First-principles data

DFT (r2SCAN) predicts that a (1 0 0)-oriented surface of CuZr8 (I4/mmm, tetragonal) (4.7 Å thick) has a surface energy γ of 1.81 J m-2.
BEEF-vdW predicts that Lu replacing Mn (Lu_Mn) in Heusler GaMnCo2 (site fraction 1/8) has a mean density of states in a window of roughly ±0.4 eV centred on E_F of 0.720 states/eV per atom, an electron spin polarization in an energy window around E_F of 46.43 %, a total magnetic moment per cell of 28.82 μB and a maximum spin magnetic moment on a single atom of 2.849 μB.